[r²SCAN+rVV10] tetragonal Ag2NiVSe4 [P-42m, tetragonal]: avg. Bader vol. (Ag) = 23.0 Å^3, avg. Bader vol. (Ni) = 13.7 Å^3, avg. Bader vol. (V) = 10.7 Å^3, avg. Bader vol. (Se) = 32.6 Å^3
[r2SCAN meta-GGA] hexagonal Ca3PdIn3Ge2 [P-62m, hexagonal]: ε2^inter(0.5 eV) = 17, ε2^inter(0.75 eV) = 21, ε2^inter(1 eV) = 22, ε2^inter(1.25 eV) = 28, ε2^inter(1.5 eV) = 27, ε2^inter(2 eV) = 30